DFT results

| compound | space group | method | result |
|---|---|---|---|
| Y2CaTe4 | P2/m | r2SCAN+rVV10 | calcium electric field gradient (V_zz) -1.03 ×10²¹ V/m²; asymmetry parameter of the electric field gradient at Ca 0.13; abs(C_Q) for Ca 1.02 MHz; highest-frequency Ca NQR line 0.217 MHz |
| C3H6NNaO4 | P21/c | r2SCAN+rVV10 | sodium electric field gradient (V_zz) -0.61 ×10²¹ V/m²; asymmetry parameter of the electric field gradient at Na 0.46; abs(C_Q) for Na 1.53 MHz; highest-frequency Na NQR line 0.789 MHz; nitrogen electric field gradient (V_zz) -11.9 ×10²¹ V/m²; asymmetry parameter of the electric field gradient at N 0.46 |
| SnSc4CSb | Cmcm | r²SCAN | tin electric field gradient (V_zz) -4.67 ×10²¹ V/m²; asymmetry parameter of the electric field gradient at Sn 0.02; carbon electric field gradient (V_zz) 0.49 ×10²¹ V/m²; asymmetry parameter of the electric field gradient at C 0.01; antimony electric field gradient (V_zz) -5.85 ×10²¹ V/m²; asymmetry parameter of the electric field gradient at Sb 0.03 |
| CrAgP2S6 | P2/c | r2SCAN+rVV10 | phosphorus electric field gradient (V_zz) 3.05 ×10²¹ V/m²; asymmetry parameter of the electric field gradient at P 0.75 |
| AgMnI4 | I-4 | r2SCAN+U+rVV10 | silver electric field gradient (V_zz) 0.31 ×10²¹ V/m²; asymmetry parameter of the electric field gradient at Ag 0.00; manganese electric field gradient (V_zz) 1.07 ×10²¹ V/m²; asymmetry parameter of the electric field gradient at Mn 0.00; abs(C_Q) for Mn 8.56 MHz; highest-frequency Mn NQR line 2.57 MHz |
| GaIn2Sc9 | P4/mmm | r²SCAN | indium electric field gradient (V_zz) 0.38 ×10²¹ V/m²; asymmetry parameter of the electric field gradient at In 0.00; abs(C_Q) for In 7.04 MHz; highest-frequency In NQR line 1.17 MHz; gallium electric field gradient (V_zz) -0.59 ×10²¹ V/m²; asymmetry parameter of the electric field gradient at Ga 0.00 |
| AlIn8La2 | P4/mmm | r²SCAN | lanthanum electric field gradient (V_zz) -0.11 ×10²¹ V/m²; asymmetry parameter of the electric field gradient at La 0.00; abs(C_Q) for La 0.558 MHz; highest-frequency La NQR line 0.119 MHz; aluminum electric field gradient (V_zz) -0.23 ×10²¹ V/m²; asymmetry parameter of the electric field gradient at Al 0.00 |
| ZnBeGe2As4 | I-42m | r²SCAN | beryllium electric field gradient (V_zz) -0.017 ×10²¹ V/m²; asymmetry parameter of the electric field gradient at Be 0.00; abs(C_Q) for Be 0.022 MHz; highest-frequency Be NQR line 0.011 MHz; zinc electric field gradient (V_zz) 0.78 ×10²¹ V/m²; asymmetry parameter of the electric field gradient at Zn 0.00 |